CoAgS2 (C2/m) by SCAN+rVV10 -> formation energy -0.5 eV per atom
CoNiCu4 (P4/mmm) by HSE06 hybrid DFT (remark: doubtful) -> volume 12 Å³ per atom
tetragonal GeO2, +3% shear strain between [001] and [100] by rigid-ion Morse (force field) -> energy relative to the unstrained cell 4.462 meV/atom, shear stress 5.065 GPa
Re3Ti5 (P4/mmm) by PET-MAD-S 1.6 (machine-learned potential) (remark: without LO-TO splitting) -> highest zone-center phonon 320 cm⁻¹
Ga3AuBa (I4mm) by r2SCAN+SOC -> computed band gap 0.0 eV
BaO2 (Immm) by MACE-MPA-0 (machine-learned potential) -> formation energy -2.0 eV per atom; vs experiment: BaO2 (I4/mmm): formation enthalpy -634.3 kJ/mol (single crystal, 298 K)
InGaAl2Sb3As (Cm) by DFT-LDA -> computed band gap 0.5 eV
AuRb4Cl3 (Cmmm) by TASK (remark: doubtful) -> hole mass (harmonic mean over directions) 3.294 m_e
AgYLaNa (P4mm) by r2SCAN meta-GGA -> density of states within about 0.2 eV of the Fermi level 0.986 states/eV per atom, Drude plasma energy (mean over directions) 2.878 eV, Drude plasma energy (in the basal plane) 3.119 eV, Drude plasma energy (along c) 2.322 eV, resistivity times mean free path, ρλ (mean over directions) 18.02 10⁻¹⁶ Ω m², resistivity times mean free path, ρλ (in the basal plane) 15.47 10⁻¹⁶ Ω m²
ScLiC (F-43m), +1% uniaxial strain along [111] by r2SCAN meta-GGA -> lattice constant a 5.325 Å, density 2.811 g/cm³, mean distance to the nearest neighbour 2.299 Å, shortest distance from Li to its first shell of neighbours 2.298 Å, longest distance from Li to its first shell of neighbours 2.331 Å, mean transverse strain -0.306 %
Ga2Li2SeTe3 (C2) by PBE0+SOC -> computed band gap 3.0 eV
GaNbO4 (P2/c) by r2SCAN meta-GGA -> elastic Debye temperature 571.4 K